Task: estimate the PBEsol result for InAl₂AsP₂ (Cm).
Answer: direction-averaged hole mass mh (harmonic mean) 0.249 mₑ, G_VRH 38.82 GPa, Hill-averaged Young's modulus 99.38 GPa, Hill-averaged Poisson ratio 0.280 and Vickers hardness HV from an empirical formula 5.862 GPa

Q: What does r²SCAN give for HfGe₂Si₃N₈ (C2) (remark: doubtful)?
A: The direction-averaged hole mass mh (harmonic mean) is 1.583 mₑ.

Task: estimate the PBEsol result for SiO₂ (P6₂22) (+1% biaxial strain in the (0001) plane) (remark: doubtful).
Answer: direction-averaged hole mass mh (harmonic mean) 2.428 mₑ

Task: estimate the PBEsol result for Ge3Si3N8 (C2) (remark: doubtful).
Answer: direction-averaged hole mass mh (harmonic mean) 1.464 mₑ

Task: estimate the PBEsol result for Al₈C₄S₃O (R3m) (remark: doubtful).
Answer: direction-averaged hole mass mh (harmonic mean) 0.477 mₑ

Q: What does r²SCAN give for Ag₂LiScCl₆ (Fm-3m) (at 1.5 GPa)?
A: The direction-averaged hole mass mh (harmonic mean) is 1.298 mₑ.

In experiments on CdTe (F-43m) at ambient pressure, the hole mass is 0.72 m_e.
Q: What does PBEsol give for cubic CdTe (at 4 GPa)?
A: The direction-averaged hole mass mh (harmonic mean) is 0.157 mₑ.

Q: What does AM05 give for CsPbIF₂ (P4/mmm)?
A: The direction-averaged hole mass mh (harmonic mean) is 0.268 mₑ, the G_VRH is 11.80 GPa, the Hill-averaged Young's modulus is 31.32 GPa, the elastic constant C11 is 67.85 GPa and the elastic constant C12 is 30.76 GPa.

Task: estimate the RPBE result for InAlP2 (P-4m2).
Answer: direction-averaged hole mass mh (harmonic mean) 0.245 mₑ

Task: estimate the RPBE result for Ga₃Al₃P₅As (P3m1).
Answer: direction-averaged hole mass mh (harmonic mean) 0.323 mₑ

Task: estimate the PBE result for PbZnSeTe (P3m1).
Answer: direction-averaged hole mass mh (harmonic mean) 0.493 mₑ, elastic constant C11 46.24 GPa, elastic constant C12 21.99 GPa, elastic constant C13 24.17 GPa and elastic constant C33 43.14 GPa

Q: What does GLLB-SC give for Hf2SnO6 (I4/mmm) (at 4 GPa)?
A: The direction-averaged hole mass mh (harmonic mean) is 0.904 mₑ.

Task: estimate the LDA result for Al₃B₄N₇ (Cm) (at 4 GPa).
Answer: direction-averaged hole mass mh (harmonic mean) 1.143 mₑ

Task: estimate the PBEsol result for ordered Sn₀.₅Ge₀.₅TiO₄ (P3) (at 6 GPa).
Answer: direction-averaged hole mass mh (harmonic mean) 2.805 mₑ

Task: estimate the PBEsol result for In3GaAlAs5 (R3m) (on the lattice of In3GaAlP5).
Answer: direction-averaged hole mass mh (harmonic mean) 0.095 mₑ

Task: estimate the PBE+D3(BJ) result for LiSe2NbO7 (Cmcm).
Answer: direction-averaged hole mass mh (harmonic mean) 1.107 mₑ